DFT results

[optB88-vdW//rev-vdW-DF2] the reaction MoO2(NH)Cl2* → MoO2(NH)Cl* + Cl* on Mo/N-terminated β-Mo2N(001) (remark: the same calculation in rev-vdW-DF2 missed its lab check): activation energy (E_a) relative to the adsorbed reactant state = 0.12 eV
[DD-PBE0 on HSE06 geometries] diamond cubic Si in Fd-3m, Ga on Si's site next to interstitial Fe, charge 0, spin 3/2, about C3v symmetry, nucleus: Si with 1 Ga at 2.33 Å and 3 Si at 2.34 Å, 4.82 Å from the atom with the most spin: Voronoi spin population of the atom = 0.020 electrons
[transition-state theory on optB88-vdW//r²SCAN+rVV10] bare Ru(0001) surface, reaction [C4H7O2]* + Ru(EtCp)2 → EtCp* + [C4H7O2]Ru(EtCp)* (Ru(EtCp)2 = bis(ethylcyclopentadienyl)ruthenium) at a full inhibitor layer of butanoic acid (bound by nPrCOOH → C4H7O2* + ½ H2; 6.3 per nm²), less one molecule per cell,, 1.57 nm² cell, gas at 10 Pa (remark: not checked against measurements; from a constrained structure, not a true saddle; with estimated vibrations): lg(k/s⁻¹) for the reaction starting from the adsorbed state, 250 °C = -59.7
[PBE0-D3(BJ)//ωB97X-D3(BJ)] entrance-channel complex for gas-phase formation of Hf(SiCl3)Cl3 from HfCl4 and SiCl2 by insertion, singlet (remark: not checked against measurements): relative enthalpy at 298 K (vs. separated reactants) = -70.7 kJ mol⁻¹
[RPBE//rev-vdW-DF2] reaction Rh(acac)(CO)2* → Rh(CO)2* + acac* on Rh(111) precovered with 5.1 O per nm², 1.57 nm² cell, acac: acetylacetonate (remark: the barrier may be too high, as the path starts above the reactants' lowest state): E_TS − E(gas-phase reactant) = 1.40 eV, TS energy shift, covered minus clean surface, gas-referenced = 1.17 eV
[PBEsol] wurtzite ZnO, gallium on the zinc site adjacent to a missing zinc atom, in the lowest form on its migration path (remark: a rival form or path lies close; not checked against measurements): defect relaxation volume in charge state -1 at E_F = E_VBM = -0.8 Å^3, relaxation volume at charge -1, Fermi level at the bottom of the conduction band = -2.4 Å^3
[r²SCAN ΔSCF] amorphous HfO2 capacitor with Ti3AlC(001) electrodes, Ti atom (bonded to 1 O at 1.99 Å, 1 C at 2.10 Å and 3 Al at 2.75 to 3.11 Å; in the electrode's outer plane) in a stack (remark: atoms' shifts narrowly missed their lab check; one small model of the interface; the stack's own moments are left out): Ti 2p3/2 core-level binding energy referenced to E_F and calibrated against one experimental peak = 454.76 eV, ΔBE (Ti 2p, vs. electrode-interior mean) = 0.53 eV
[ωB97X-D3(BJ)] vapor-phase conversion of RhCl(PF3) into Rh(C2H5)ClI(PF3) via CH3CH2I oxidative addition: Hirshfeld stockholder charge of the first reactant's rhodium atom = 0.35 e, r(C-I) for the reacting bond of reactant 2 = 2.13 Å, MBO(C–I) for the reacting bond in the second reactant = 1.03, Hirshfeld stockholder charge on the C atom where the second reactant reacts = -0.08 e
[RPBE on rescaled r²SCAN geometries] Ag in Fm-3m, free-standing 0.57 nm diameter [100] nanowire, 6 atoms per repeat, 300 K, current along the wire (remark: not checked against measurements; very sensitive to the Fermi level): ballistic conductance at E − E_F = -0.2 eV = 1.41 G₀, ballistic conductance at E − E_F = -0.1 eV = 1.08 G₀, ballistic conductance at E − E_F = +0.1 eV = 2.97 G₀, ballistic conductance at E − E_F = +0.2 eV = 3.00 G₀
[PBEsol on r²SCAN+rVV10 geometries] anatase TiO2/SnO2 (001) superlattice, 2 and 2 cation planes in turn, stress-free, space group Pmma, the ideal anatase cell's axes a ≤ b (remark: not checked against measurements): mean Born dynamical charge of tin in the a direction = 3.98 e, mean Born effective charge Z*_bb of Sn = 4.14 e, mean tin Born dynamical charge along c = 4.91 e, mean Born dynamical charge of titanium in the a direction = 6.62 e, mean Born effective charge Z*_bb of Ti = 6.09 e, mean titanium Born dynamical charge along c = 4.80 e
[PBEsol ΔSCF on r²SCAN+rVV10 geometries] bare Cu(111), F atom (bonded to 3 Cu of the surface; one of 2 alike) of reacted NF3 (split into FN (on Cu) and 2 × F (on Cu)), coverage 1.14 per nm² (remark: its lab check passed, but had no case like this; other products may be lower): F 1s core-level binding energy relative to E_F (calibrated against one experimental peak) = 683.08 eV
[HSE06 on r²SCAN+rVV10 geometries] pair of In2S3 monolayers isostructural with α-In2Se3 and stacked as AbBcA (lower, fourfold side down) and BaCcB (upper, fourfold side up), sites lettered from the bottom, anions in capitals (remark: not checked against measurements; a layer's own planes slip at some shifts, so it may keep its form only by symmetry): computed energy gap = 1.93 eV
[PBEsol on HSE06 geometries] amorphous SiO2/amorphous InGaZnO4 heterostructure, O vacancy with added N (charge -1; 0.9 Å into the amorphous InGaZnO4 from the interface; nearest its centre are N at 0.0 Å, Si at 1.7 Å and Ga at 1.9 Å) in a stack (remark: atoms' shifts narrowly missed their lab check; one small model of the interface): initial-state O 1s XPS shift produced by the defect at a single atomic site 3.0 Å from its center = -0.30 eV, initial-state contribution to the defect-induced O 1s binding-energy shift ΔE_B of an individual atom 3.2 Å from the defect center (algebraically lower of 2 distinct shifts at that distance) = -0.58 eV, initial-state ΔBE(O 1s) due to the defect (single atom, higher ΔBE of 2 site types 3.2 Å from defect center) = -0.29 eV, initial-state contribution to the defect-induced O 1s binding-energy shift ΔE_B of an individual atom 3.3 Å from the defect center (algebraically lower of 2 distinct shifts at that distance) = -0.32 eV, initial-state ΔBE(O 1s) due to the defect (single atom, higher ΔBE of 2 site types 3.3 Å from defect center) = -0.25 eV, initial-state Zn 2p XPS shift produced by the defect at a single atomic site 3.6 Å from its center = -0.22 eV
[rev-vdW-DF2//r²SCAN+rVV10] bare Mo(110), reaction MoO2Cl2 → MoOCl2* + O* at a full inhibitor layer of pivalic acid (bound by tBuCOOH → C5H9O* + O* + ½ H2; 2.6 per nm²), 1.54 nm² cell (remark: not checked against measurements; from a constrained structure, not a true saddle; the inhibitors move aside, over an unknown barrier; the top may be a constrained point on the way into the layer): apparent activation energy relative to the separated reactants = 0.04 eV, shift of the transition-state energy by the inhibitor, inhibited less uninhibited surface, each at its best site = 4.68 eV
[TASK on r²SCAN geometries] titanium-doped SnO2 (P42/mnm) with [Ti_Sn] = 5.7×10²⁰ cm⁻³ (2.08% of that sublattice), periodic array of neutral dopants, at the undoped r2SCAN lattice, no spin-orbit coupling (remark: not checked against measurements): computed band gap E_g of the undoped host = 2.654 eV, computed E_g between filled and empty bands (doped supercell, sampled k-points) = 2.706 eV
[r²SCAN with spin–orbit coupling + Boltzmann transport with a constant mean free path] La2Zn3Ge6 in Cmcm, r2SCAN structure, axes c < a < b (remark: the same calculation in r2SCAN missed its lab check; so anisotropic that a polycrystal's value can lie far from the mean): apparent charge-carrier density from the modulus of the mean Hall constant at 295 K = 0.593 ×10²² cm⁻³, Hall mobility per nm of mean free path at 295 K = 2.47 cm2/V·s